DFT results

Crystal & Space group & System & Theory & Remark & Result \\
\hline
In$_{3}$AlN$_{4}$ & Cm & - & AFQMC on cohesion (with the RPA's size correction) & - & AFQMC cohesive energy 4.28 eV/atom; relative correlation contribution to the cohesive energy 51 % \\
Y$_{5}$AlSe$_{4}$ & I4/m & (001) surface plane & r²SCAN & - & work function φ 3.0 eV \\
Co$_{3}$InC & Pm-3m & (310) surface plane & r²SCAN & - & work function φ 4.5 eV \\
AgCuZnSnTe4 & I-4 & - & r²SCAN & - & computed min. direct gap 0.40 eV \\
NaBeAs & P6$_{3}$/mmc & - & r2SCAN+rVV10 & - & computed min. direct gap 2.01 eV \\
Mg$_{6}$Se$_{5}$S & C2/m & - & HSE06 & - & computed min. direct gap 2.91 eV \\
ErPdSn & P-62m & - & r²SCAN & 4f levels left out & computed energy band gap 0.0 eV \\
Li$_{2}$VF$_{6}$ & P4$_{2}$/mnm & - & r2SCAN+U & - & bulk modulus B$_{0}$ 57 GPa \\